According to r²SCAN+D3(BJ)-ATM, Ge_As (site 3 of 3) in ordered GaP0.625As0.375 [P1] (1 in 6) (remark: doubtful) has an energy of substitution of 1.46 eV. According to MACE-MPA-0 (machine-learned potential), Ge2HfTiO6 [R3m] has an elastic tensor component C44 of 24.48 GPa, a Hill-averaged Poisson ratio of 0.333, a vL (polycrystal) of 5.126 km s⁻¹, a shear sound speed (polycrystalline) of 2.565 km s⁻¹ and a θD from the mean sound velocity of 358.2 K. According to PET-OMat-S (machine-learned potential), CrPd5Au6 [Immm] (remark: not the ground state) has a GH of 33.52 GPa, an E_VRH of 91.99 GPa, a Hill-averaged Poisson ratio of 0.372, a vL (polycrystal) of 3.336 km s⁻¹, a shear sound speed (polycrystalline) of 1.505 km s⁻¹ and a θD from the mean sound velocity of 198.4 K. At the DFT-HSE06 level, neutral As_Ni in Zr3Ni4Sb2As2 [Fmm2] (33-atom cell) shows a computed energy gap between occupied and unoccupied states of 0.000 eV.